Simulation summary

Calculations on Ca2Pd4CuSb3 (P-4m2) with DFT (r2SCAN) yield an antimony 5p occupation number per atom of 3.8 and an occupied Sb 5p band center relative to the Fermi level of -3.39 eV.
Calculations on Y2CoTiO6 (P21/c) with r2SCAN+U yield a ratio of bulk modulus to shear modulus of 2.25, a vl of 7.27 km s⁻¹, a shear-wave speed cs of 3.84 km s⁻¹, a Debye sound velocity vD of 4.29 km s⁻¹, a ΘD of 568 K and a glass limit of κ_lat of 1.6 W m-1 K-1.
With r2SCAN+rVV10, we obtain for monoclinic SrBiSb (P21/m, monoclinic) an average atomic basin volume of strontium from Bader analysis of 20.4 Å^3, an average atomic basin volume of bismuth from Bader analysis of 38.2 Å^3 and an average atomic basin volume of antimony from Bader analysis of 39.3 Å^3.
With DFT (r2SCAN), we obtain for MnCo (Cm) a ρλ along the worst axis of 132 ×10⁻¹⁶ Ω m².